Computed values

MgHgSn2As3P [P1] (+2.25% biaxial strain in the (001) plane) was studied in PBEsol0+SOC, where its calculated band-gap energy equals 1.11 eV.
Within r2SCAN meta-GGA, Au8HfZr [P4/m, tetragonal] (remark: doubtful) is found to have a density of states within about 0.2 eV of the Fermi energy of 0.329 states/eV per atom.
Within MS0, AgBC4N2P2 [Cmm2, orthorhombic] is found to have a hole eff. mass (directional harmonic avg.) of 1.835 m₀.
BaGa2Ge2 [I4/mmm] (on the lattice of BaSn2Ge2) was studied in LDA (VWN), where its calculated band-gap energy equals 0.00 eV.
BeO [P4_2/mnm, tetragonal] ((110) in-plane biaxial strain of +2%, no out-of-plane cell relaxation) was studied in GW (G₀W₀@r²SCAN), where its calculated band-gap energy equals 9.88 eV. In experiments on unstrained BeO (P63mc), the band gap is 10.6 eV.
MgCd7SSe7 [P3m1] (-1.5% biaxial strain in the (0001) plane) was studied in r2SCAN meta-GGA, where its volume per atom equals 27.6 Å3/atom.
BaLu4O8Pb [Amm2, orthorhombic] (biaxial ε∥ = -3%, (001) plane) was studied in CHGNet 0.3.0 (machine-learned potential), where its volume per atom equals 14.4 Å3/atom.
Within r²SCAN+rVV10, Sn2S3 [C2/m] is found to have a lowest zone-centre optic mode frequency (negative when imaginary) of 52.99 cm-1.
MgO4Pb3 [P-43m, cubic] was studied in HSE06 hybrid DFT, where its volume per atom equals 19.0 Å3/atom.
Within Tersoff (force field), Ge9Si7 [P3m1, trigonal] (uniaxially strained by +1.6% along [0001]) (remark: without LO-TO splitting) is found to have a highest Γ-point phonon frequency of 498 cm-1.
Within PET-OMat-S+D3(BJ) (machine-learned potential), antiperovskite Ca3OSn (biaxial ε∥ = +2.25%, (110) plane) is found to have a lowest zone-centre optic mode frequency (negative when imaginary) of 100.3 cm-1.
S4Sn3Te2 [P3m1, trigonal] was studied in r²SCAN+rVV10, where its lowest zone-centre optic mode frequency (negative when imaginary) equals 16.74 cm-1.